Computed values

According to r2SCAN ΔSCF on r2SCAN+rVV10 geometries, a Si atom (in C6H15NSi; bonded to H and N, and to 3 Co of the surface) of reacted SiH3(NiPr2) (split into C6H15NSi (on Co) and 2 × H (on Co)) on bare Co(0001) (coverage 1.19 per nm²) (remark: its lab check passed, but had no case like this; other products may be lower) has an EB(Si 2p3/2) (EF = 0, calibrated to one experimental line) of 99.71 eV.

At the RPBE//rev-vdW-DF2 level, the reaction IrCp(CO)2(g) → Ir(s) + 19/4 C(s) + CO2(g) + 5/4 CH4(g) (remark: this method missed its lab check, putting depositions too far uphill) shows an electronic energy of reaction of -2.60 eV, a ΔrG at 200 °C, pi = 1 bar for every gas of -3.05 eV, a ΔrG at 300 °C, pi = 1 bar for every gas of -3.14 eV and a ΔrG at 400 °C, pi = 1 bar for every gas of -3.23 eV.

At the HSE06 ΔSCF on r2SCAN geometries level, a Ga atom (with a share of the trapped electrons; neighbours O at 1.90, 1.90 and 1.93 Å; nearest metal Ga at 2.44 Å; 1.62 Å from the defect) at an O vacancy (charge 0; the missing O was bonded to 2 Ga and 1 Zn; nearest metals Ga at 1.5 Å, Ga at 1.6 Å, Zn at 1.9 Å, Zn at 3.1 Å and Ga at 3.7 Å) in amorphous InGaZnO4 of low density (5.24 g/cm³) (remark: not checked against measurements; a learned potential made the glass) shows a Ga 2p core-level binding energy shift relative to the Ga average in the defect-free film of 0.11 eV.

According to r2SCAN-D4//PBE0-D3(BJ), the gas-phase reaction ZnI2 + H2S → ZnI(SH) + HI (remark: not checked against measurements; the saddle lies below the separated products; the barrier from the reactants' complex may be much higher) has a ΔH‡ (298 K), one step, relative to separated reactants of 36.4 kJ/mol.

According to scalar-relativistic LDA, a free pair of neutral gold and lead atoms (lowest electronic state found, head-on collision, by centre-of-mass energy) (remark: not checked against measurements; lacks spin-orbit coupling, which matters here) has a minimum internuclear distance at a collision energy of 1 eV of 1.987 Å, a minimum internuclear distance at a collision energy of 3 eV of 1.918 Å, a minimum internuclear distance at a collision energy of 10 eV of 1.773 Å, a minimum internuclear distance at a collision energy of 30 eV of 1.576 Å and a minimum internuclear distance at a collision energy of 100 eV of 1.315 Å.

According to r2SCAN+rVV10, a supported Ru_4 cluster on bare TiN(100) (unreacted with the surface) (remark: this method missed its lab check) has an energy of the heaped or upright form less the flat-lying form of 0.23 eV.

At the r²SCAN level, the C_{O}–C_{Al} complex in sapphire (Al2O3) (charge -1, C1 symmetry, atom: the other of the defect's two C, with 1 C and 3 Al as neighbours) shows an Einstein frequency along the stiffest axis (all other atoms fixed) of 1213 cm^-1, a single-atom vibrational frequency along the axis of intermediate stiffness with all other atoms frozen of 803 cm^-1 and a lowest principal Einstein frequency of the atom with the rest of the lattice held fixed of 565 cm^-1.

At the r2SCAN+rVV10 on rescaled rev-vdW-DF2 geometries level, substitutional Zr at the Ir site 2.3 Å below the Al/Ir-terminated IrAl(110) surface (remark: the same calculation in rev-vdW-DF2 missed its lab check on pure metals) shows a reaction energy ΔE for host + Zr(s) → Zr-substituted host + Ir(s) of 0.84 eV and a seg. energy (ref. like site at depth 4.4 Å, negative favors this site) of -1.65 eV.

At the ωB97X-D3(BJ) level, the gas-phase reaction Ru(EtCp)(dmpd) + Si(OH)(NH2)3 → Ru(OSi(NH2)3)(dmpd) + EtCpH (second reactant: a molecular model of a silanol on nitride; surface modeled: silicon nitride; EtCpH: 1-ethylcyclopentadiene, dmpd: 2,4-dimethylpentadienyl) (remark: another of the model's groups binds in the highest saddle, which may lie too low) shows a singlet TS entropy relative to isolated reactants (T = 298 K, p = 1 bar) of -216.1 J/(mol K) and a vibrational zero-point component of Δ‡H on the singlet PES referenced to the separated reactants of -5.6 kJ/mol.

According to r2SCAN+rVV10, Mo(CO)6 adsorbed on a full inhibitor layer of acetic acid (bound by AcOH + NH2* → C2H3O2* + NH3; 4.3 per nm²) on amorphous Si3N4 with 4.3 NH2 and 4.3 NH per nm² (1.16 nm² cell) (remark: one patch of a glass that a learned potential made; the slab has a lower form) has a d_min(O_molecule–H_surface) of 2.19 Å, a vertical distance of the precursor's Mo above the undisturbed layer's highest heavy atom of 1.9 Å and a total Bader charge of the adsorbed molecule of -0.02 e.

According to LC-ωPBE-D3(BJ)/SMD//B3LYP-D4, the aqueous cleavage of the Si-O bond of Si(OH)3-OSiH3 (a cluster model of SiO2) by acid hydrolysis with H3O⁺ (3 further explicit waters, etchant at 1 mol/L, associative path) (remark: this method missed its lab check; probably too high, as the hydronium must stay beside the bond) has a ΔG of the reactant complex vs. separated reactants (25 °C) of 28.3 kJ/mol, a Gibbs free energy of the first transition state (Si-O bond formation and H transfer) relative to the separated reactants at 25 °C of 86.9 kJ/mol, a G(adduct intermediate) − G(separated reactants) at 25 °C of 83.8 kJ/mol, a ΔG_TS2 (Si-O breaking + H transfer, T = 25 °C, relative to the free reactants) of 84.5 kJ/mol and a G(product complex) − G(separated reactants) at 25 °C of 49.0 kJ/mol.

According to r²SCAN, an O atom (bonded to 1 In and 3 Zn; 3.09 Å from the defect) at an O vacancy holding one H (charge +1; as H on metal; the missing O was bonded to 4 Zn; nearest metals Zn at 2.0 Å, Zn at 2.0 Å, Zn at 2.0 Å, Zn at 3.0 Å and Zn at 3.4 Å) in amorphous In-Ga-Zn oxide (In:Ga:Zn = 1:1:4) (remark: such values missed their lab check; a learned potential made the glass) has an oxygen-17 quadrupolar coupling C_Q of 2.91 MHz and a quadrupolar asymmetry of 0.49.

According to RPBE//rev-vdW-DF2, atomic O adsorbed on Mo(110) precovered with 2.3 (Cp) per nm² (1.75 nm² cell) (remark: the same calculation in rev-vdW-DF2 missed its lab check on clean surfaces) has an E_f (vs. H2O(g), H2(g)) of -1.29 eV.

At the B2GP-PLYP-D3(BJ)//ωB97X-D3(BJ) level, the gas-phase dissociative ionization e⁻ + HMe-amd → CH3NCCH3 + NHMe⁺ (rearranged) + 2 e⁻ (parent molecule: N,N'-dimethylacetamidine) (remark: this method's mean absolute error is over its lab check's limit) shows an Eth (thermochemical, 0 K) of 9.77 eV.

At the ωB97X-D3(BJ) level, the TS of the protolysis MoCl5(g) + HN(CH3)2(g) → Mo(N(CH3)2)Cl4(g) + HCl(g) (doublet path) shows a length of the developing hydrogen–chlorine bond of 1.43 Å and a forming-bond H-Cl Mayer BO of 0.68.

At the one-shot HSE06 on r2SCAN+rVV10 orbitals and geometries level, a free-standing (001) slab of polar orthorhombic (Pca21) ZrO2 with 8 cation layers (polar axis c, with 1 × (F⁻ added on the positive face and O replaced by F on the negative face) per 27 Å² cell) (remark: not checked against measurements) shows a surface energy γ (mean of both faces, relative to the crystal and free HF and H2O at 0 K) of 0.95 J/m2, an E_form referenced to monoclinic P21/c bulk and free molecular HF and H2O at 0 K of 260.3 meV per cation and a parent-crystal ΔE vs. bulk monoclinic (P21/c) of 62.4 meV per cation.

At the detailed balance with unit sticking on optB88-vdW//rev-vdW-DF2 level, surface-bound NbF4 on silicon-terminated NbSi2(10-12) (remark: the same calculation in rev-vdW-DF2 missed its lab check on binding energies; some starts fell apart, so it may be short-lived) shows a log10 of the desorption rate constant in s⁻¹ at 200 °C of -5.1, a log10 of the desorption rate constant in s⁻¹ at 300 °C of -1.2 and a log10 of the desorption rate constant in s⁻¹ at 400 °C of 1.5.

At the rev-vdW-DF2//r2SCAN+rVV10 level, NMe3 adsorbed on Si0.5Ge0.5(100)-(2×1), with one H on each dimer atom (coverage 0.82 per nm², intact) (remark: not checked against measurements; one random arrangement of the alloy) shows an adsorbate binding energy Eb (more negative = stronger binding) of -0.29 eV.

According to ωB97M-V//r2SCAN+rVV10, AlEt3 adsorbed on fluorinated monoclinic HfO2(001), with 7.6 bridging F per nm² (coverage 0.95 per nm², intact) (remark: not checked against measurements; one of several forms of this termination; counts from the monomer, though the vapour can be largely dimers; the surface is metastable, as it has a lower form) has an adsorbate binding energy Eb (more negative = stronger binding) of -2.13 eV.

According to PBEsol on r2SCAN+rVV10 geometries, an unsupported (100) nanosheet comprising 5 cationic layers of antipolar Pbca-Hf0.5Zr0.5O2 (indexed on a 10.0 × 5.2 × 5.1 Å cell, Hf and Zr in alternate planes, bare) (remark: not checked against measurements) has a surface energy γ (mean of both faces) of 1.93 J/m2, a relative energy ΔE referenced to monoclinic P21/c bulk of 678.1 meV per cation, a parent-crystal ΔE vs. bulk monoclinic (P21/c) of 40.9 meV per cation and an absolute vacuum-level difference between the two surfaces of 0.30 eV.

According to DD-RSH-CAM, the Ni_{i} defect in gallium aluminum nitride GaAl7N8 (space group Cm) (an ordered alloy) has a r_min(Ni–N), charge state q = +2 of 2.05 Å, a r_min(Ni–N), charge state q = +1 of 2.02 Å, a r_min(Ni–N), charge state q = 0 of 1.89 Å, a r_min(Ni–N), charge state q = -1 of 1.84 Å and a r_min(Ni–N), charge state q = -2 of 1.83 Å.

According to RPBE//rev-vdW-DF2, N,N'-dimethylacetamidinate on RhAl(110) with mixed Al–Rh termination (1.77 nm² cell, Me-amd: N,N'-dimethylacetamidinate) (remark: not checked against measurements) has a coverage-dependent average formation energy per adsorbate, θ = 0.6 nm⁻², relative to CH4, NH3 and H2 in the gas phase of 5.12 eV, a coverage-dependent average formation energy per adsorbate, θ = 1.1 nm⁻², relative to CH4, NH3 and H2 in the gas phase of 5.37 eV, a coverage-dependent average formation energy per adsorbate, θ = 1.7 nm⁻², relative to CH4, NH3 and H2 in the gas phase of 5.39 eV, a coverage-dependent average formation energy per adsorbate, θ = 2.3 nm⁻², relative to CH4, NH3 and H2 in the gas phase of 5.46 eV, a coverage-dependent average formation energy per adsorbate, θ = 2.8 nm⁻², relative to CH4, NH3 and H2 in the gas phase of 5.49 eV and a coverage-dependent average formation energy per adsorbate, θ = 3.4 nm⁻², relative to CH4, NH3 and H2 in the gas phase of 5.65 eV.

At the r2SCAN-D4//ωB97X-D3(BJ) level, the gas-phase dissociative electron attachment e⁻ + Cr(acac)3 → Cr(acac)2 + acac⁻ (acac: acetylacetonato) (remark: not checked against measurements) shows an Eth (thermochemical, 0 K) of 0.90 eV.

According to rev-vdW-DF2//r2SCAN+rVV10, the reaction CH3* + H* → CH4(g) (recombinative desorption) at two bonded surface atoms (Sc-CH3 and N-H) on otherwise clean GaN(10-10) surface (1.32 nm² cell) (remark: r2SCAN+rVV10 missed its lab check on barriers) has an activation energy of 0.87 eV.